Computed values

1. Ni2HTeO6 in P1: r2SCAN shear modulus G 33 GPa, tensile modulus 85 GPa
2. La3NiIr2 in Pnma: PBEsol shear modulus G 19 GPa, tensile modulus 53 GPa